Computed values

Task: estimate the optB88-vdW//rev-vdW-DF2 result for C–O bond scission in cyclo[CH(O)CHCHCHCH]* to give C5H5* and O* on Mo(321) (remark: the same calculation in rev-vdW-DF2 missed its lab check).
Answer: forward activation barrier from the adsorbed reactant 0.23 eV

Q: What does RPBE//rev-vdW-DF2 give for the dissociation of adsorbed CNH2 into adsorbed CNH and H on Ru(10-11)?
A: The forward activation barrier from the adsorbed reactant is 1.27 eV.

Q: What does rev-vdW-DF2 give for the dissociation of adsorbed CH3CH2CH2C into adsorbed CH3CH2CHC and H on Rh(211) (remark: this method missed its lab check)?
A: The forward activation barrier from the adsorbed reactant is 0.55 eV.